Computed values

PBEsol predicts that PbSrZr2O6 in P4/mmm has an enthalpy of formation of -2.94 eV atom⁻¹.

PW91 gives a freestanding sheet of SnZrTiS₆ an enthalpy of formation of -1.08 eV atom⁻¹.

PET-OMat-S+D3(BJ) (machine-learned potential) predicts that SiGe₅N₈ in #9 has an enthalpy of formation of -0.38 eV atom⁻¹.

PBE predicts that Zr₆Ni₁₆Si₇ in #225 has an enthalpy of formation of -0.78 eV atom⁻¹.